DFT results

formula	symmetry	case	theory	remark	result
Co1 Mn1 Sc1	Imma, #74	-	WC	not the ground state	net magnetic moment 0.42 μB per atom
C2 Hf1 N3 Zr4	R3̄m, #166	+2.4% [0001] uniaxial strain	DFT (PBE)	-	volume 12.6 Å³ per atom